## a-InGaZnO₄ obtained at a quenching rate of 3 K ps⁻¹, Ga atom (bonded to 6 O at 1.88 to 2.26 Å), defect-free, quenched sample 8
r2SCAN with semicore states results
remark: such values missed their lab check; a learned potential made the glass
C_Q(⁷¹Ga): -12.7 MHz

## amorphous form of Ga₂O₃, Ga atom (bonded to 4 O; 3.73 Å from the defect) at interstitial H (charge +1; as a hydroxyl; nearest metals Ga at 2.4 Å, Ga at 2.5 Å, Ga at 2.6 Å, Ga at 2.7 Å and Ga at 3.2 Å)
LAK on r2SCAN geometries results
remark: such values missed their lab check; a learned potential made the glass
C_Q(⁷¹Ga): -15.6 MHz

## amorphous indium gallium oxide with an atomic In:Ga ratio of 1:2, Ga atom (bonded to 6 O at 1.86 to 2.24 Å), defect-free, quenched sample 1
HSE06 on r2SCAN geometries results
remark: such values missed their lab check; a learned potential made the glass
C_Q(⁷¹Ga): -27.6 MHz

## amorphous indium gallium oxide with an atomic In:Ga ratio of 1:5, Ga atom (bonded to 5 O; to 4 O without the defect; 2.63 Å from the defect) at interstitial H (charge -1; as a hydroxyl; nearest metals Ga at 2.6 Å, Ga at 2.6 Å, In at 2.8 Å, Ga at 3.1 Å and Ga at 3.1 Å)
LAK on r2SCAN geometries results
remark: such values missed their lab check; a learned potential made the glass; metals trap two of the electrons, and in HSE06 such forms are almost never as stable as charge +1
C_Q(⁷¹Ga): -19.3 MHz